First-principles data

Al2Ir2Fe2TiHf (P-4m2) by r²SCAN => magnitude of the Ti quadrupole coupling constant 0.280 MHz, max. NQR freq. (Ti) 0.060 MHz, principal component of the electric field gradient at the iron site -0.24 ×10²¹ V/m², EFG asymmetry (Fe) 0.40
TiNiAu (I4mm) by r²SCAN => magnitude of the Ni quadrupole coupling constant 12.4 MHz, max. NQR freq. (Ni) 6.22 MHz
La4SbTe7 (P-4m2) by r²SCAN+rVV10 => formation enthalpy -1.61 eV/atom
La2Cs2TeS3 (P3m1) by r²SCAN+rVV10 => shortest La–S distance 2.92 angstrom, shortest La–Te distance 3.20 angstrom, shortest Cs–S distance 3.53 angstrom